The reaction EtOH → OEt* + H* (by O-H scission; EtOH = ethanol) on a-HfO2 slab with 6.7 surface OH per nm² (1.19 nm² supercell) was studied in optB88-vdW//r2SCAN+rVV10 (remark: not checked against measurements; one patch of a glass that a learned potential made), where its adsorbed-product state energy with respect to the isolated reactants equals -0.99 eV.

Within HSE06 on r2SCAN geometries, an In atom (bonded to 5 O; to 6 O without the defect; 3.66 Å from the defect) at an O vacancy holding two H (charge +2; as one H on metal and a hydroxyl; the missing O was bonded to 2 In and 2 Zn; nearest metals Zn at 1.9 Å, In at 2.0 Å, In at 2.3 Å, Zn at 3.0 Å and Zn at 3.5 Å) in a-InZnO (In:Zn = 1:2) (remark: such values missed their lab check, which had only other elements; a learned potential made the glass) is found to have a ¹¹⁵In quadrupolar coupling constant C_Q of 373 MHz.

Within ωB97M-V//ωB97X-D3(BJ), the splitting of a free CH2F molecule into neutral CH2 and F fragments (remark: not checked against measurements) is found to have a BDE at 0 K of 5.17 eV.

a shorted capacitor of polar (Pca21) HfO2 (111) between Pt(111) electrodes (6 cation planes thick, fcc Pt strained to fit the film, abrupt single-domain model, polarization counted from cubic fluorite) was studied in r2SCAN+rVV10 (remark: not checked against measurements), where its minimum principal strain of the electrode matched to the film (tensile positive) equals -3.5 % and its electrode ε1 (higher principal value, matched to film, tensile +) equals -0.9 %.

gaseous CHFI2 (name: fluorodiiodomethane) was studied in binary-encounter-Bethe (BEB) theory on Hartree-Fock orbitals with an ωB97M-V threshold (remark: not checked against measurements), where its total ionization cross section at an incident electron energy of 70 eV equals 12.6 Å², its total ionization cross section at an incident electron energy of 100 eV equals 11.9 Å², its total ionization cross section at an incident electron energy of 200 eV equals 9.08 Å², its total ionization cross section at an incident electron energy of 500 eV equals 5.20 Å² and its total ionization cross section at an incident electron energy of 1000 eV equals 3.12 Å².

Within r2SCAN ΔSCF on r2SCAN+rVV10 geometries, a C atom (in C3H8N; bonded to 2 H, N and C; one of 2 alike) of reacted Hf(NEtMe)4 (split into C6H16HfN2 (on O and Si) and 2 × C3H8N (on Si)) on dehydrated amorphous SiO2 surface exposing strained silicon atoms and bearing 1.4 free OH groups per square nanometer (at a coverage of 0.69/nm²) (remark: not checked against measurements; one small patch, and a learned potential made the glass; the surface is metastable, as it has a lower form; other products may be lower) is found to have a C 1s chemical shift referenced to the carbon atom bonded to 2 H, N and C in the free tetrakis(ethylmethylamido)hafnium molecule of 0.32 eV, an initial-state part of the C 1s shift (relative to C bonded to 2 H, N and C in gaseous Hf(NEtMe)4) of 0.87 eV and a final-state (screening) part of the C 1s shift (relative to C bonded to 2 H, N and C in gaseous Hf(NEtMe)4) of -0.55 eV.

Within ωB97M-V//PBE0-D3(BJ), the gas-phase reaction TiF2 → TiF + F is found to have a bond dissociation enthalpy at 298 K of 617.5 kJ/mol, a reaction Gibbs free energy at 298 K and 1 bar of 582 kJ/mol, a reaction Gibbs free energy at 500 K and 1 bar of 557 kJ/mol and a reaction Gibbs free energy at 700 K and 1 bar of 532 kJ/mol.

Within TASK, an As vacancy near the interface of Al2O3 on cation-terminated In0.5Ga0.5As(001) (1.9 Å into the In0.5Ga0.5As from interface 2, the lower cation-terminated (001) face of In0.5Ga0.5As against Al2O3, at a site bonded to 2 Ga + 2 In) (remark: one site in one model; includes a wider rearrangement of the stack; the same calculation in HSE06 missed its lab check) is found to have an effective Hubbard correlation energy U of the defect at charge 0 of -0.02 eV and an effective Hubbard correlation energy U of the defect at charge -1 of 0.97 eV.